r²SCAN predicts that ordered Cd0.75Hg0.25O (space group No. 221) has a mean density of states in a window of roughly ±0.2 eV centred on EF of 0.105 states/eV per atom.
r²SCAN+D3(BJ) gives RuBaSb (space group No. 129) a mean density of states in a window of roughly ±0.2 eV centred on EF of 0.768 states/eV per atom.
r²SCAN+SOC predicts that Zn2Pt4Y3Ca (space group No. 5) has a mean density of states in a window of roughly ±0.2 eV centred on EF of 0.524 states/eV per atom.
rMS-RPBEl gives LaCoNiAs2 (space group I-4m2) (-2% uniaxial strain along [001]) (remark: doubtful: it relaxed to a cell whose proportions differ from the given one's by over 8%) a mean density of states in a window of roughly ±0.2 eV centred on EF of 0.533 states/eV per atom, a spin polarization near the Fermi level of -16.26 %, a max. atomic spin moment ms of 1.294 μ_B, an E(ε) − E(0) of 1.169 meV per atom and a uniaxial stress σ (positive in tension) of -0.933 GPa.
MS0 gives Ir4Cu3Ge2 (space group No. 164) a mean density of states in a window of roughly ±0.2 eV centred on EF of 0.517 states/eV per atom.
rev-vdW-DF2 gives AuAs (space group P4/nmm) (remark: doubtful) a mean density of states in a window of roughly ±0.2 eV centred on EF of 0.285 states/eV per atom and a ⟨vF⟩ of 6.882 10⁵ m/s.
HSE06 gives molybdenum diarsenide (MoAs2) (space group No. 12) (uniaxial [001] strain of +4.5%) a mean density of states in a window of roughly ±0.2 eV centred on EF of 0.102 states/eV per atom, an E(ε) − E(0) of 25.82 meV per atom and a uniaxial stress σ (positive in tension) of 11.33 GPa.
AM05 gives ordered TaAs0.5P0.5 (space group No. 26) (same cell size and shape as Mo2AsP) a mean density of states in a window of roughly ±0.2 eV centred on EF of 0.240 states/eV per atom.
WC gives Heusler TiNi2Ga (space group Fm-3m) a mean density of states in a window of roughly ±0.2 eV centred on EF of 0.840 states/eV per atom and a ⟨vF⟩ of 2.753 10⁵ m/s.
BLYP+SOC predicts that CrHf2N3 (space group No. 71) (+1.5% equibiaxial strain in (001)) has a mean density of states in a window of roughly ±0.2 eV centred on EF of 0.310 states/eV per atom, a max. atomic spin moment ms of 2.462 μ_B and a maximum absolute m_orb over all atomic sites of 0.010 μ_B.
TASK gives AlGaAsN (space group No. 156) a mean density of states in a window of roughly ±0.2 eV centred on EF of 0.090 states/eV per atom.
r²SCAN predicts that TaZr4ScSi4 (space group No. 83) has a mean density of states in a window of roughly ±0.2 eV centred on EF of 0.741 states/eV per atom.
HSE06 predicts that LaPt4Zn (space group F-43m) has a mean density of states in a window of roughly ±0.2 eV centred on EF of 0.294 states/eV per atom.
HSE06 predicts that Nb3In (space group Pm-3n) (at 3 GPa) (remark: doubtful: differences from other cells or methods may come from unequal k-meshes, smearings or other settings) has a mean density of states in a window of roughly ±0.2 eV centred on EF of 1.225 states/eV per atom.
HISS predicts that LuLaS2 (space group No. 123) has a mean density of states in a window of roughly ±0.2 eV centred on EF of 0.416 states/eV per atom, a ⟨vF⟩ of 8.707 10⁵ m/s, a shear modulus (VRH average) of 44.35 GPa, a Hill-averaged Young's modulus of 115.6 GPa, a second-order elastic constant C11 of 156.2 GPa and a second-order elastic constant C12 of 110.2 GPa.
r²SCAN+SOC predicts that AuMo2C (space group No. 160) has a mean density of states in a window of roughly ±0.2 eV centred on EF of 0.748 states/eV per atom and a ⟨vF⟩ of 3.275 10⁵ m/s.
HSE12s gives InCuPt2 (space group No. 139) a mean density of states in a window of roughly ±0.2 eV centred on EF of 0.225 states/eV per atom and a ⟨vF⟩ of 11.95 10⁵ m/s.
MS1 predicts that AgTeF6 (space group No. 225) has a mean density of states in a window of roughly ±0.2 eV centred on EF of 0.165 states/eV per atom.
WC predicts that Cu2InSb2 (space group P-3m1) has a mean density of states in a window of roughly ±0.2 eV centred on EF of 0.394 states/eV per atom.
HSE06 gives HfSnSe3Te (space group P3m1) a mean density of states in a window of roughly ±0.2 eV centred on EF of 0.057 states/eV per atom.
WC predicts that WTa5 (space group No. 123) has a mean density of states in a window of roughly ±0.2 eV centred on EF of 1.125 states/eV per atom.
r²SCAN predicts that Sc4NS3 (space group No. 65) has a mean density of states in a window of roughly ±0.2 eV centred on EF of 0.365 states/eV per atom.
GGA-PBEsol predicts that WNbB (space group No. 63) has a mean density of states in a window of roughly ±0.2 eV centred on EF of 0.321 states/eV per atom, a shear modulus (VRH average) of 181.8 GPa, a Hill-averaged Young's modulus of 452.8 GPa, a ρ × λ (directional average) of 15.46 10⁻¹⁶ Ω m², a Poisson's ratio (Voigt–Reuss–Hill average) of 0.246 and a longitudinal wave speed cL in a polycrystal of 6.561 km s⁻¹.
rVV10 predicts that In4SSe3Te2 (space group R3m) has a mean density of states in a window of roughly ±0.2 eV centred on EF of 0.272 states/eV per atom.
r²SCAN+SOC predicts that Ge4AsP3 (space group I4mm) has a mean density of states in a window of roughly ±0.2 eV centred on EF of 0.200 states/eV per atom.
LDA predicts that epsilon-FeSi-type nickel monosilicide has a mean density of states in a window of roughly ±0.2 eV centred on EF of 0.331 states/eV per atom.
HSE06 predicts that Ag4Rh (space group No. 87) (uniaxial [001] strain of +2.4%) has a mean density of states in a window of roughly ±0.2 eV centred on EF of 0.307 states/eV per atom, an E(ε) − E(0) of 1.976 meV per atom and a uniaxial stress σ (positive in tension) of 1.501 GPa.
GGA-PBEsol gives Al3Ni2 (space group Immm) (+2% biaxial strain in the (100) plane, other dimensions held) a mean density of states in a window of roughly ±0.2 eV centred on EF of 0.441 states/eV per atom, an E(ε) − E(0) of 10.01 meV per atom and a mean in-plane stress σ∥ (positive = tensile) of 5.788 GPa.
OFR2 predicts that SrMgPt2Ga4 (space group Amm2) has a mean density of states in a window of roughly ±0.2 eV centred on EF of 0.325 states/eV per atom.
r²SCAN+SOC gives Sn2CuAu2Ni (space group No. 71) (uniaxial [001] strain of +1.5%) a mean density of states in a window of roughly ±0.2 eV centred on EF of 0.403 states/eV per atom.
HSE06 gives CuGeAsTe (space group No. 160) a mean density of states in a window of roughly ±0.2 eV centred on EF of 0.175 states/eV per atom and a ⟨vF⟩ of 4.593 10⁵ m/s.
r²SCAN+SOC gives AgAuSc (space group No. 107) (ε = +2% along [110], all other strain components zero) a mean density of states in a window of roughly ±0.2 eV centred on EF of 0.359 states/eV per atom, a ⟨vF⟩ of 5.570 10⁵ m/s, an E(ε) − E(0) of 4.690 meV per atom and a uniaxial stress σ (positive in tension) of 3.989 GPa.